First-principles data

When a V_Se^0 center (next to 1 Hf and 2 Zr) in a sheet of Hf2ZrS4Se2 (27-atom cell) is calculated with HSE12, the CBM depth below vacuum is 4.6 eV.

When InGa4P2Sb3(11-20) surface (space group #160) (6.3 Å film) is calculated with DFT (PBEsol), the CBM depth below vacuum is 4.7 eV.

We ran DFT (r2SCAN) on Rb2AgPS4(0 0 1) surface (space group #2) (10.1 Å film) and found that its CBM depth below vacuum is 1.5 eV.

When GaAl2BP4(11-20) surface (space group #156) (7.4 Å film) is calculated with HSE03, the CBM depth below vacuum is 3.8 eV.